Calculated properties

Calculations on a surface Ru atom (bonded to 9 Ru, and to N of the adsorbate; 1.2 Å below the adsorbate-free surface's top heavy atom) beside intact adsorbed aniline on Ru(0001)-(2×2) with 0.25 ML of O in hcp sites (θ = 0.99 nm⁻²) with PBEsol ΔSCF on r²SCAN+rVV10 geometries (remark: its lab check passed, but had no case like this) yield a core-level Ru 3d5/2 binding energy (from the Fermi level, calibrated to one measured line) of 279.73 eV and a core-level Ru 3d5/2 binding-energy shift (relative to the substrate's own line) of -0.26 eV.
With r²SCAN ΔSCF on r²SCAN+rVV10 geometries, we obtain for a surface Ru atom (bonded to 6 Al and 4 Ru, and to 2 C and Co of the adsorbate; 0.1 Å above the adsorbate-free surface's top heavy atom) beside reacted dicobalt hexacarbonyl tert-butylacetylene (split into C10H9Co2O4 (on Al and Ru), 2 × CO (on Ru) and H (on Ru)) on bare, unpassivated (110) RuAl (θ = 1.00 nm⁻²) (remark: its lab check passed, but had no case like this; its calibration, in a metal, may not carry over; other products may be lower) a core-level Ru 3d5/2 binding energy (from the Fermi level, calibrated to one measured line) of 279.37 eV.